Calculated properties

ZrNiSi3 (space group Cmmm) by r²SCAN (remark: metallic, and in good metals electrons carry most of the heat) → B/G 1.56, longitudinal sound velocity 7.47 km s⁻¹, S-wave velocity VS 4.39 km s⁻¹, average elastic wave velocity vm 4.87 km s⁻¹, θ_Debye 588 K, amorphous limit of the lattice thermal conductivity 1.5 W/m-K
La2Rh8As (space group Amm2) by r²SCAN → hyperbolic spectral bandwidth Δ(ħω) 0.00 eV, ⟨ε2^inter⟩ (800–2500 nm) 58
FeH2I5 (space group P21/m) by r2SCAN+U+rVV10 → average volume per atom 35.6 A^3/atom
silver zinc phosphate (space group P21/c) by r²SCAN → me* 0.49 m_0
ScMg5 (space group P4/mmm) by r²SCAN → 11 component of the elastic stiffness tensor in Voigt notation 69.3 GPa, 12 component of the elastic stiffness tensor in Voigt notation 19.6 GPa, 13 component of the elastic stiffness tensor in Voigt notation 42.6 GPa, 33 component of the elastic stiffness tensor in Voigt notation 37.0 GPa, 44 component of the elastic stiffness tensor in Voigt notation 52.2 GPa, 66 component of the elastic stiffness tensor in Voigt notation 36.4 GPa
SrNi2Ti2O7 (space group Fmm2) by r2SCAN+U → number of 3d electrons per nickel atom in filled states 8.2, mean energy of the filled nickel 3d states measured from the valence band edge -2.48 eV, number of 3d electrons per titanium atom in filled states 2.0, mean energy of the filled titanium 3d states measured from the valence band edge -3.43 eV, number of 2p electrons per oxygen atom in filled states 5.1, mean energy of the filled oxygen 2p states measured from the valence band edge -2.68 eV
Cr2Ni9Sb (space group P4/mmm) by r²SCAN → net magnetization 0.42 T, P(EF) 52 %
Y5Ag2Ga2 (space group Cmce) by r²SCAN → Vzz at the Ag nucleus -7.30 ×10²¹ V/m², electric field gradient asymmetry η at the silver nucleus 0.33, Vzz at the Ga nucleus 3.02 ×10²¹ V/m², electric field gradient asymmetry η at the gallium nucleus 0.96, magnitude of the Ga quadrupole coupling constant 12.5 MHz, highest-frequency Ga NQR line 7.14 MHz
Ti10PdSb5 (space group I422) by r²SCAN → L* value 71, a* (CIELAB colour) 5, CIELAB b* 0.00, C* 5
MgIr4Sn6 (space group I-42m) by r²SCAN → formation energy from the elements -0.31 eV per atom
LiMn2SnO6 (space group P1) by r2SCAN+U → Vzz at the Li nucleus 0.092 ×10²¹ V/m², electric field gradient asymmetry η at the lithium nucleus 0.90, magnitude of the Li quadrupole coupling constant 0.089 MHz, highest-frequency Li NQR line 0.050 MHz, Vzz at the Sn nucleus 7.95 ×10²¹ V/m², electric field gradient asymmetry η at the tin nucleus 0.18
KMgVBr6 (space group C2/c) by HSE → largest unsigned sphere-projected magnetic moment among vanadium sites 1.84 μ_B
Rb2MnSnO4 (space group I-4) by r2SCAN+U → magnetization M 0.00 μ_B/atom
C6H10N8O8Zn3 (space group P21/c) by r2SCAN+rVV10 → 44 component of the elastic stiffness tensor in Voigt notation 8.9 GPa, 55 component of the elastic stiffness tensor in Voigt notation 4.6 GPa, 66 component of the elastic stiffness tensor in Voigt notation 32.0 GPa, 15 component of the elastic stiffness tensor in Voigt notation 10.4 GPa, 25 component of the elastic stiffness tensor in Voigt notation 6.7 GPa, 35 component of the elastic stiffness tensor in Voigt notation 2.0 GPa
Mn2Ga3 (space group P4/m) by r²SCAN → shear modulus μ 57.7 GPa, elastic modulus (E) 143 GPa, Poisson's ratio σ 0.24, D_calc 7.35 g/cm3, bulk modulus 89.8 GPa, A^U 0.16
LiPb2CeS4 (space group P2/m) by r²SCAN → magnetization M 0.00 μ_B/atom